When In₅GaP₄Sb₂ in C222 is calculated with SG4 (remark: without LO-TO splitting), the highest-frequency Γ mode without LO–TO splitting is 323 cm⁻¹.